transition-state theory on ωB97M-V//r2SCAN+rVV10 gives PH3 adsorbed on dried a-SiO2 with strained, exposed Si sites and 1.4 free OH/nm² (1.45 nm² periodic slab model) (remark: not checked against measurements; one patch of a glass that a learned potential made; the slab has a lower form) a Arrhenius activation energy of molecular desorption (250 °C) of 0.42 eV, a log10 of the rate constant of molecular desorption in s⁻¹ (150 °C) of 10.5, a log10 of the rate constant of molecular desorption in s⁻¹ (250 °C) of 11.5, a log10 of the rate constant of molecular desorption in s⁻¹ (350 °C) of 12.2 and a log10 of the rate constant of molecular desorption in s⁻¹ (450 °C) of 12.6.
transition-state theory on optB88-vdW//r2SCAN+rVV10 predicts that butyltrihydroxysilane adsorbed on a-Al2O3 with a surface OH coverage of 7.2 per nm² (1.11 nm² periodic slab model) (remark: not checked against measurements; one patch of a glass that a learned potential made; the slab has a lower form) has a Arrhenius activation energy of molecular desorption (250 °C) of 2.01 eV, a log10 of the rate constant of molecular desorption in s⁻¹ (150 °C) of -2.8, a log10 of the rate constant of molecular desorption in s⁻¹ (250 °C) of 1.8, a log10 of the rate constant of molecular desorption in s⁻¹ (350 °C) of 4.9 and a log10 of the rate constant of molecular desorption in s⁻¹ (450 °C) of 7.1.
transition-state theory on rev-vdW-DF2//r2SCAN+rVV10 gives thiophene adsorbed on non-crystalline Si3N4 with 4.3 surface NH2 and 4.3 surface NH per square nanometer (1.16 nm² periodic slab model) (remark: not checked against measurements; one patch of a glass that a learned potential made; the slab has a lower form) a Arrhenius activation energy of molecular desorption (250 °C) of 0.38 eV, a log10 of the rate constant of molecular desorption in s⁻¹ (150 °C) of 11.2, a log10 of the rate constant of molecular desorption in s⁻¹ (250 °C) of 12.0, a log10 of the rate constant of molecular desorption in s⁻¹ (350 °C) of 12.6 and a log10 of the rate constant of molecular desorption in s⁻¹ (450 °C) of 13.0.
transition-state theory on r2SCAN+rVV10 gives MoCl5 adsorbed on a full inhibitor layer of thiophene (bound by thiophene → C4H3S* + ½ H2; 3.9 per nm²), less one molecule per cell, on pristine (100) surface of TiN (1.78 nm² periodic slab model) (remark: not checked against measurements; its electronic state is in doubt; with estimated vibrations) a Arrhenius activation energy of molecular desorption (400 °C) of 3.90 eV, a log10 of the prefactor of molecular desorption in s⁻¹ (400 °C) of 19.3, a log10 of the rate constant of molecular desorption in s⁻¹ (250 °C) of -18.3, a log10 of the rate constant of molecular desorption in s⁻¹ (400 °C) of -9.9 and a log10 of the rate constant of molecular desorption in s⁻¹ (550 °C) of -4.6.
transition-state theory on rev-vdW-DF2//r2SCAN+rVV10 predicts that tricarbonyl(trimethylenemethane)ruthenium adsorbed on a full inhibitor layer of pentanenitrile (bound by BuCN → C5H8N* + ½ H2; 2.5 per nm²) on bare Ru(0001) surface (1.57 nm² periodic slab model) (remark: not checked against measurements; with estimated vibrations) has a Arrhenius activation energy of molecular desorption (250 °C) of 0.49 eV, a log10 of the rate constant of molecular desorption in s⁻¹ (150 °C) of 11.7 and a log10 of the rate constant of molecular desorption in s⁻¹ (250 °C) of 12.8.
transition-state theory on r2SCAN+rVV10 gives HfCl4 adsorbed on a full inhibitor layer of diethyl sulfide (bound by Et2S → C2H5S* + C2H5*; 2.7 per nm²) on bare W(110) surface (1.48 nm² periodic slab model) (remark: not checked against measurements; with estimated vibrations) a Arrhenius activation energy of molecular desorption (250 °C) of 0.40 eV, a log10 of the prefactor of molecular desorption in s⁻¹ (250 °C) of 16.5, a log10 of the rate constant of molecular desorption in s⁻¹ (150 °C) of 11.7 and a log10 of the rate constant of molecular desorption in s⁻¹ (250 °C) of 12.6.
transition-state theory on ωB97M-V//r2SCAN+rVV10 gives (cyclopentadienyl)tris(dimethylamido)hafnium adsorbed on a full inhibitor layer of butanoic acid (bound by nPrCOOH + OH* → C4H7O2* + H2O; 5.0 per nm²), less one molecule per cell, on a-HfO2 with a surface OH coverage of 6.7 per nm² (1.19 nm² periodic slab model) (remark: not checked against measurements; one patch of a glass that a learned potential made; with estimated vibrations) a Arrhenius activation energy of molecular desorption (250 °C) of 1.05 eV, a log10 of the rate constant of molecular desorption in s⁻¹ (150 °C) of 6.6, a log10 of the rate constant of molecular desorption in s⁻¹ (250 °C) of 9.0 and a log10 of the rate constant of molecular desorption in s⁻¹ (350 °C) of 10.6.